Calculated properties

| crystal | symmetry | case | functional | remark | result |
|---|---|---|---|---|---|
| OH–Si(111) with one OH on every atop site | - | band of the torsion of OH bonded to Si (2 modes per cell) at the reacting site before the step O-H* + MoO2Cl2 → O-MoO2Cl* + HCl, slab model with a cell area of 1.2 nm² | DFT (PBEsol) | not checked against measurements; an idealized termination; less sure, as it couples to atoms that were held; rough, from few k-points | total in-plane IR intensity per cell (both components added) 5.3 km/mol |
| RuAl (ruthenium aluminide) | Pm-3m, cubic | pair of substitutional manganese atoms on the Al sublattice, CsCl-type structure, 108-site supercell | DFT (r2SCAN) | - | d(Mn–Mn) in the lowest-energy structure found 4.23 Å |
| SiO2(101) (α-cristobalite, 4.9 single silanols/nm²) | - | band of the O-H stretch of hydrogen-bonded OH bonded to Si (one mode per cell) at the reacting site after the step O-Mo(NMe2)3* → O-MoH(NMe2)2* + MeN=CH2 (earlier: Mo(NMe2)4 binds at O-H and loses NMe2 as HNMe2), slab model with a cell area of 1.6 nm² | r²SCAN+rVV10 | such values missed their lab check in r2SCAN+rVV10; the product may have lower forms | harmonic vibrational wavenumber ν̃ 3447 cm^-1; ω_harm (D in place of H) 2513 cm^-1 |
| inward diffusion of F at the Mo(100) surface | - | the most weakly bound atom of an adsorbed layer of 10.1 F atoms/nm² (8 per cell), with the others left on the surface, from its most stable site on the surface to that up to 2.15 Å deep | RPBE on rescaled rev-vdW-DF2 geometries | not checked against measurements; a lower route may have been missed; the saddle leads to a state with another adatom moved | overall barrier height excluding zero-point energy 4.31 eV |
| Co(PF3)4 adsorbed on the Si-terminated CoSi2(111) surface precovered with 6.1 Si atoms/nm² | - | periodic surface cell of 1.49 square nanometres | rev-vdW-DF2 | the surface itself rearranges | net adsorbate charge (Bader partitioning of the electron density) -0.24 e; adsorption-induced work function change -0.12 eV; ω_max of the adsorbate (harmonic) 881 cm^-1 |
| low-density a-InGaZnO4 model with ρ = 5.53 g·cm⁻³ | - | Ga atom (neighbours O at 1.83 and 1.86 Å; H at 1.73 Å; nearest metal Zn at 3.00 Å; 1.73 Å from the defect) with the most spin in its sphere at an O vacancy holding one H (charge 0; as H on metal; the missing O was bonded to 1 Ga and 2 Zn; nearest metals Zn at 1.6 Å, Zn at 1.8 Å, Ga at 2.2 Å, Zn at 3.3 Å and Ga at 3.3 Å) | LAK on r²SCAN geometries | a learned potential made the glass; this form is never the stable one in HSE06 | l = 0 component of the spin population in the atom's PAW augmentation sphere 0.172 electrons; atomic p spin population (PAW sphere) 0.129 electrons; d spin density integrated over the atom's PAW sphere -0.001 electrons |
| S on Si's site near the interface of pseudomorphic Si0.75Ge0.25 on Si(001) | - | 2.1 Å into Si from interface 1, 4-fold Si-coordinated site | hybrid DFT (HSE06) | one site in one model; this method missed its lab check | isotropic Si-29 hyperfine coupling constant of the atom with the largest spin density, charge state +1 -184.4 MHz |
| 2H-WS2 | P63/mmc | C on S's site next to a vacancy of W, 2H polytype, at the measured lattice, charge 0, C1 symmetry, local vibrational mode: the 3rd highest of 6 | DFT (r2SCAN) | - | KE(defect C)/KE(mode) 0.80; mode kinetic energy fraction on S at 1.79 Å from the defect's C 0.09; squared amplitude of the normalized mass-weighted eigenvector on a S atom close to the defect 0.05; vibration angle of the defect's C atom with respect to the c-axis 77 degrees |
| overlayer of NH on Al-terminated Ni2Al3(10-11) | - | periodic surface cell of 1.21 square nanometres | rev-vdW-DF2 | not checked against measurements | average formation energy per adsorbate at a coverage of 0.8 nm⁻², relative to gas-phase NH3 and H2 -1.26 eV; average formation energy per adsorbate at a coverage of 2.5 nm⁻², relative to gas-phase NH3 and H2 -1.28 eV; average formation energy per adsorbate at a coverage of 4.1 nm⁻², relative to gas-phase NH3 and H2 -1.25 eV |
| antipolar orthorhombic (Pbca) Hf0.5Zr0.5O2 with Ce on 12.5% of the cation sites | - | clamped to the polar phase's (001) plane at 0% biaxial strain, in its own lowest orientation, one quasi-random Hf14Zr14Ce4O64 cell | DFT (LDA) | not checked against measurements | energy relative to the polar orthorhombic Pca2_1 film -4.9 meV per formula unit |
| amorphous In-Zn-O with In:Zn = 1:5 | - | O atom (bonded to 2 In and 1 Zn; 3.28 Å from the defect) at two interstitial H from a split H2 (charge 0; as one H on metal and a hydroxyl; the metals nearest to either H are Zn at 1.7 Å, Zn at 1.7 Å, Zn at 2.3 Å, Zn at 2.4 Å and Zn at 2.6 Å) | LAK on r²SCAN geometries | such values missed their lab check; a learned potential made the glass | ¹⁷O quadrupole coupling constant (C_Q) 4.44 MHz |
| monoclinic zirconium dioxide | - | Ag dopant on a Zr site (Ag_Zr), net spin moment: 1 μB for charge 0, 0 μB for charge -1 | DFT (r2SCAN) | one charge is never the lowest (negative U); the same atoms are lower as another defect | configuration coordinate displacement ΔQ for the 0/-1 transition 2.53 amu^½ Å; max. atomic displacement, 0/-1 0.21 Å |
| amorphous multicomponent oxide with In, Ga and Zn cations in a mole ratio of 1:4:1 | - | Zn atom (bonded to 5 O; 3.80 Å from the defect) at interstitial H (charge +1; as a hydroxyl; nearest metals Zn at 2.5 Å, Ga at 2.5 Å, Ga at 2.6 Å, Zn at 2.6 Å and Ga at 2.7 Å) | DFT (r2SCAN) | not checked against measurements; a learned potential made the glass; without the cell's charged background, about 0.2 eV higher per unit of positive charge; with the core hole its sign may differ | initial-state Zn 1s binding energy relative to the average for zinc in the defect-free film -0.12 eV; Zn 1s BE shift (initial state only, same atom, defective minus pristine) -0.11 eV |
| monoclinic gallium(III) oxide | - | complex formed by a S dopant on an O site and a S dopant on an O site (S_O–S_O), charge +1, spin 1/2, on the O site with 3 Ga at a mean 1.91 Å and the O site with 3 Ga at a mean 1.91 Å, about Ci symmetry, nucleus: O with 3 Ga at 1.84 to 1.95 Å, 3.14 Å from the atom with the most spin, mean of 2 alike | hybrid DFT (HSE06) | this charge is never the stable one | smallest-magnitude principal value of the ¹⁷O hyperfine tensor -4.73 MHz; oxygen-17 hyperfine interaction tensor eigenvalue with the middle absolute value -4.79 MHz; ¹⁷O HFC principal value A_ii (greatest in magnitude) -11.8 MHz; core-polarisation term of the isotropic ¹⁷O HFCC 1.77 MHz |
| α-arsenic tritelluride | - | Ba dopant on an As site (Ba_As), Wyckoff position 4i, 3-fold coordinated by Te at 2.67 Å on average, Δμ_i = 0 for all elements (elemental references) | r²SCAN+rVV10 with HSE06 band edges | a lower state may be missing; not checked against measurements | formation energy with the Fermi level at midgap -3.13 eV; ground-state defect charge for E_F − E_V = E_g/2 -1 e |
| amorphous Si2N2O with one added Pt atom | - | q = +1 e, Fermi level in mid-gap, arithmetic mean over the global-minimum sites of the cells | PBEsol on r²SCAN geometries | not checked against measurements; a learned potential made the glass; the guest binds to a flaw of the glass in some cells | solution energy referenced to bulk Pt 2.98 eV; E_sol vs. isolated Pt atom -3.43 eV |
| NiSi2 (nickel disilicide) | Fm-3m, cubic | Bi diffusing by the vacancy mechanism, Si sublattice, paired with V_Si, rich limits at the elemental references or the onset of spontaneous vacancy formation, other compounds not considered | optB86b-vdW on r²SCAN geometries | the same calculation in r2SCAN missed its lab check; an upper bound; diffusion in real samples may be far faster | activation energy of diffusion with equilibrium vacancies, Ni-rich 0.63 eV; activation energy of diffusion with equilibrium vacancies, Si-rich 1.12 eV |
| Cl-loss step SiH2Cl* → SiH2* + Cl* on the ScSi(010) slab (Sc/Si-terminated, bulk cell edges c < a < b) | - | - | r²SCAN+rVV10//rev-vdW-DF2 | not checked against measurements | reaction energy at infinite separation of the adsorbed species -1.26 eV |
| bare bixbyite Y2O3(111) | - | reaction YCl3* + CH3CN(g) → YCl3(CH3CN)* at a top Y atom (originally bonded to 5 O), 1.94 nm² cell | ωB97M-V//r²SCAN+rVV10 | not checked against measurements; a state may be metastable | energy of reaction for ligand uptake -0.16 eV |
| the second transition state in the aqueous cleavage of the Si-N bond of Si(NHSiH3)(NH2)2-NHSiH3 (a cluster model of silicon nitride) by H2PO4⁻ | - | 3 further explicit waters, etchant at 1 mol/L, associative path; at this point: H transfer | ωB97M-V/SMD//B3LYP-D4 | - | Wiberg bond index (WBI) for the Si-N bond to the departing group 0.78; IAO charge on the central Si atom 1.71 e; IAO atomic charge on the departing N atom -1.17 e |
| metathesis reaction RuH2Cl2 + AlH3 → RuH3Cl + AlH2Cl in the gas phase | - | - | r²SCAN-D4//ωB97X-D3(BJ) | not checked against measurements; a species has a lower, rearranged form; a species is a high-lying singlet, not what would really form | Δ_rH(298 K) -21.3 kJ/mol |
| ZnO:Nb (P6₃mc) with [Nb] = 5.9×10²⁰ cm⁻³ (1.39% of Zn sites) | - | neutral dopants repeated periodically, r2SCAN lattice constants of the undoped host, site symmetry m (C_s), SOC neglected | DFT (r2SCAN) | not checked against measurements; another form is close in energy, and other methods may prefer it | E_F − E_C (rigid-band approximation, undoped host at the same electron concentration) 1.216 eV; DOS at the Fermi level in the rigid-band approximation (undoped host, same electron density) 2e+21 per eV per cm³ |
| adsorbate-free Co (0001) facet | - | Cl atom (bonded to 3 Co of the surface; one of 3 alike) of reacted InCl3 (split into In (on Co) and 3 × Cl (on Co)), 1.19 nm⁻² coverage | PBEsol ΔSCF on r²SCAN+rVV10 geometries | not checked against measurements; other products may be lower | Cl 2p3/2 binding energy shift relative to Cl bonded to In in gas-phase InCl3 (work function of the adsorbate-free surface added) -2.07 eV |
| NH2NH* → NH2* + NH* on Rh(100) | - | - | harmonic transition-state theory on rev-vdW-DF2 | this method missed its lab check on barriers | log₁₀ of the forward rate constant k_f (s⁻¹) at 200 °C 8.7; log₁₀ of the forward rate constant k_f (s⁻¹) at 300 °C 9.6; log₁₀ of the forward rate constant k_f (s⁻¹) at 400 °C 10.2; log10 of the reverse rate constant in s⁻¹ at 300 °C, per site at unit coverages -5.7 |